Calculated properties

DFT (PBE) predicts that the (10-10) surface of TaNb2N3 (R32) (8.9 Å film) has a surface energy of 2.9 J/m^2. DFT-LDA gives a (101̄0)-oriented surface of Mg₂Sn (magnesium stannide) (P6̄2m, #189) (14.6 Å film) a surface energy of 0.6 J/m^2. optB86b-vdW predicts that SrCu₂Sb₂ (110) (P4/nmm, #129) (9.0 Å film) (remark: doubtful: it includes the strain energy of another functional's geometry) has a surface energy of 0.8 J/m^2. PET-OMat-S (machine-learned potential) predicts that a (001)-oriented surface of GaSb (gallium antimonide) (Pa3̄, #205) (11.3 Å film) has a surface energy of 0.3 J/m^2. optB88-vdW predicts that HfRe₂ (101̄0) (P6₃/mmc, #194) (13.6 Å film) (remark: doubtful: it includes the strain energy of another functional's geometry) has a surface energy of 3.0 J/m^2. DFT (PBE) predicts that OII-hafnium oxide (001) (13.0 Å film) has a surface energy of 0.9 J/m^2. SevenNet-l3i5 (machine-learned potential) gives HfZr₂N₃ (001) (I4/mmm, #139) (13.7 Å film) a surface energy of 1.3 J/m^2. BLYP predicts that Ru₃Ga (0001) (P6₃/mmc, #194) (4.4 Å film) (remark: doubtful: it includes the strain energy of another functional's geometry) has a surface energy of 1.1 J/m^2. DFT (PBEsol) gives the (10-10) surface of wurtzite CdS (P63mc) (3.6 Å film) a surface energy of 0.3 J/m^2. r2SCAN meta-GGA predicts that a (112̄0)-oriented surface of CdGeO₃ (cadmium metagermanate) (R3̄c, #167) (10.6 Å film) (remark: doubtful: the cells may differ in a second way, such as a distortion that only some of them made, so their differences needn't come from the stated change) has a surface energy of 1.0 J/m^2. optB88-vdW predicts that Mg₂SnSiN₄ (100) (I4̄, #82) (7.1 Å film) (remark: doubtful: it includes the strain energy of another functional's geometry) has a surface energy of 3.0 J/m^2. Experiment gives In (phase not stated) a mean surface energy of 0.674 J/m² (high temperature, printed temperature unit doubtful). PET-OMat-S (machine-learned potential) gives bcc indium (001) (9.5 Å film) a surface energy of 0.4 J/m^2. PET-MAD-S 1.6 (machine-learned potential) predicts that K₂ClI (112̄0) (R3̄m, #166) (4.5 Å film) has a surface energy of 0.2 J/m^2. PET-OMAD-S (machine-learned potential) predicts that the (110) surface of vacancy-ordered double perovskite Cs2PtBr6 (Fm-3m) (3.9 Å film) has a surface energy of 0.1 J/m^2. Experimentally, Ag (Fm-3m) has a mean surface energy of 1.14 J/m² (crystal-vapor). r2SCAN meta-GGA gives a (101̄1)-oriented surface of Ag (silver) (R3̄m, #166) (9.8 Å film) a surface energy of 0.9 J/m^2. DFT (PBEsol) gives a (010)-oriented surface of CdP₄ (cadmium tetraphosphide) (P2₁/c, #14) (10.2 Å film) (remark: doubtful: the cells may differ in a second way, such as a distortion that only some of them made, so their differences needn't come from the stated change) a surface energy of 0.8 J/m^2.